First-principles data

- wurtzite GaN (P63mc), C on N's site next to Ca on Ga's site: HSE06 (remark: shallow levels aren't counted) lowest stable net charge -2 e
- 4H-SiC (P63mc), Cl on C's site next to interstitial C: HSE06 (remark: Cl_C–C_i(-1) has rearranged away from the named sites; shallow levels aren't counted) lowest stable net charge -1 e
- orthorhombic Si2N2O (Cmc21), interstitial hydrogen next to an oxygen antisite on the nitrogen site: HSE06 (remark: the host may rearrange around O_N–H_i(-2); shallow levels aren't counted) lowest stable net charge -2 e
- bixbyite In2O3 (Ia-3), nitrogen substituting for oxygen next to magnesium substituting for indium: HSE06 (remark: shallow levels aren't counted) lowest stable net charge -1 e
- monoclinic ZrO2 (P21/c), F on O's site next to Ga on Zr's site: HSE06 (remark: shallow levels aren't counted) lowest stable net charge -2 e
- monoclinic Ga2O3, native oxygen interstitial next to a native oxygen interstitial: HSE06 (remark: O_i–O_i(-4) may not be converged; shallow levels aren't counted) lowest stable net charge -4 e
- monoclinic HfO2 (P21/c), missing oxygen atom next to carbon substituting for oxygen: HSE06 (remark: shallow levels aren't counted) lowest stable net charge -2 e
- quartz (SiO2) (P3221), fluorine substituting for oxygen next to carbon substituting for oxygen: HSE06 (remark: C_O–F_O(-1) has rearranged away from the named sites; shallow levels aren't counted) lowest stable net charge -1 e